DFT results

## Ag4SiCS6 (space group Pm, monoclinic)
OFR2 results
remark: doubtful
conduction-band effective mass: 0.41 m_e

## ZnMg3CsPAs2 (space group Pmm2, orthorhombic)
MACE-MPA-0+D3(BJ) (machine-learned potential) results
bulk modulus B0: 29 GPa

## AlN (space group Fm-3m), +0.75% uniaxial strain along [001]
HSE06+BSE results
refractive index n at 589 nm with electron-hole interaction: 2.367
measured: unstrained AlN (P63mc): refractive index = 2.11 (at 1550 nm, 300 K)

## RbTlSc2S4 (space group P-6m2)
PET-MAD-S 1.6+D3(BJ) (machine-learned potential) results
bulk modulus B0: 52 GPa

## NbSn2 (space group I4/mmm)
AM05 results
theoretical VBM–CBM gap: 0.0 eV
measured: NbSn2 (Fddd): band gap = 0 eV (a metal, no gap)

## Hf2ZrBaO7 (space group C2, monoclinic)
AM05 results
remark: doubtful: it includes the strain energy of another functional's geometry
formation energy per atom: -3.4 eV per atom

## ordered In0.75Ga0.25P0.5Sb0.5 (space group Cm, monoclinic)
PET-MAD-S 1.6+D3(BJ) (machine-learned potential) results
θD from the mean sound velocity: 249.6 K

## Al2CdO4 (space group P-42m, tetragonal)
RPA@r²SCAN results
formation energy per atom: -2.6 eV per atom
measured: Al2CdO4 (phase not stated): formation enthalpy = -458.8 kcal/mol (298 K)